Simulation summary

an α-In2Se3-type monolayer of In2S3, at -4% biaxial strain, uniform polarization reversal at fixed lattice, starting with the fourfold metal below and sixfold above, s is the path length over all atoms; r2SCAN+rVV10 (remark: not checked against measurements); energy relative to the start at s = 2.12 Å -130.7 meV per 5-atom cell; energy relative to the start at s = 2.38 Å -144.5 meV per 5-atom cell